Simulation summary

bare β-Si3N4(0001), F atom (bonded to Si of the surface; one of 2 alike) of reacted WF6 (split into F4W (on N and Si) and 2 × F (on Si)), coverage 0.67 per nm² / r²SCAN+rVV10 (remark: the surface is metastable, as it has a lower form; other products may be lower) / adsorbate–surface F–Si bond length 1.58 Å / z coordinate relative to the highest non-hydrogen atom of the slab without adsorbate 1.0 Å
silicon, pair made of F in an interstitial position and a substitutional Pt dopant, charge -1, C1 but nearly Cs symmetry / RPBE at r²SCAN's lattice (remark: further local modes may be missing) / length of the F–Si bond at the defect center in a supercell of 64 lattice sites with single-k-point sampling 1.666 Å